First-principles data

Within HSE06, a two-dimensional crystal of SnGeSe3 (P-31m, No. 162) (1-layer-thick film) is found to have a work function of 5.35 eV.

The (101) surface of PtAu4Cu5 (P4/mmm) (11.0 Å film) was studied in HSE06 (remark: doubtful), where its work function equals 4.82 eV.

Within EV93, the (11-20) surface of TiVN (P3m1) (5.8 Å film) is found to have a work function of 2.94 eV.

A (11-20) surface slab of PdMg3 (t ≈ 12 Å, outermost Mg atoms replaced with Cd) was studied in HSE06, where its work function equals 4.06 eV.